- TiO2 (P3221), -0.75% biaxial strain parallel to (0001): GFN1-xTB (tight binding) orientationally averaged effective hole mass (harmonic average) 2.648 m_0, elastic strain energy 0.357 meV per atom, average in-plane stress (σ_xx + σ_yy)/2 (tensile > 0) -0.465 GPa; vs observed: unstrained TiO2 (anatase, I41/amd): hole mass 0.8 m_e
- SnSi2O6 (C2): PBE (remark: doubtful) orientationally averaged effective hole mass (harmonic average) 3.159 m_0
- ordered AlAs0.5Sb0.5 (R3m): r2SCAN orientationally averaged effective hole mass (harmonic average) 0.226 m_0
- MgCsI3 (P63/mmc): r2SCAN orientationally averaged effective hole mass (harmonic average) 0.996 m_0
- AlB2N2P (Cm): r2SCAN (remark: doubtful) orientationally averaged effective hole mass (harmonic average) 0.499 m_0
- ordered InTe0.125S0.125Se0.75 (R3m), (0001) plane strained biaxially by -3%, remaining dimensions unchanged: r2SCAN+D3(BJ) orientationally averaged effective hole mass (harmonic average) 0.270 m_0
- ordered Ga0.5Al1.5O3 (R3), -2.4% biaxial strain parallel to (0001): PBE+D3 (remark: doubtful) orientationally averaged effective hole mass (harmonic average) 1.894 m_0
- ordered W0.5Mo0.5SSe (P-6m2): PBE orientationally averaged effective hole mass (harmonic average) 0.757 m_0
- AlSc2YN4 (Cm), -1.5% biaxial strain parallel to (100): PBEsol (remark: doubtful: the gap is so narrow that the bands may be inverted) orientationally averaged effective hole mass (harmonic average) 0.488 m_0
- MgAs2TiS6 (R3): PBEsol (remark: doubtful) orientationally averaged effective hole mass (harmonic average) 0.839 m_0
- ordered Cd0.5Zn0.5S0.75Se0.25 (P3m1): PBE orientationally averaged effective hole mass (harmonic average) 0.319 m_0
- ordered Sc0.6In0.4N (R-3m), -0.8% biaxial strain parallel to (0001): PBEsol (remark: doubtful: the differences between the cells may be largely numerical noise or rounding) orientationally averaged effective hole mass (harmonic average) 0.398 m_0